Si<sub>3</sub>H<sub>8</sub>* ⟶ SiH<sub>3</sub>SiH<sub>2</sub>SiH<sub>2</sub>* + H* on a 3.4 nm⁻² EtCp-precovered, Si-terminated CoSi<sub>2</sub>(111) surface, 1.49 nm² cell by rev-vdW-DF2 (remark: the layer has a lower arrangement that the search missed; the barrier may be too high, as the path starts above the reactants' lowest state) → Si-H distance in the transition state (breaking bond) 1.56 Å, magnitude of the transition state's imaginary frequency (rigid slab) 25 cm-1, net Bader charge on the adsorbate in the transition state -0.02 e, zero-point correction to the forward barrier -0.02 eV
elementary step SiH<sub>3</sub>N(CH<sub>3</sub>)<sub>2</sub>(ads) → SiH<sub>2</sub>N(CH<sub>3</sub>)<sub>2</sub>(ads) + H(ads) on NiSi(111) terminated by both Ni and Si, at a 1-dimethylamino-2-propoxide precoverage of 1.9 nm⁻², 1.54 nm² cell, dmap: 1-dimethylamino-2-propoxide by rev-vdW-DF2 (remark: the layer has a lower arrangement that the search missed) → Si-H distance in the transition state (breaking bond) 1.85 Å, magnitude of the transition state's imaginary frequency (rigid slab) 205 cm-1, net Bader charge on the adsorbate in the transition state -0.25 e, zero-point correction to the forward barrier -0.05 eV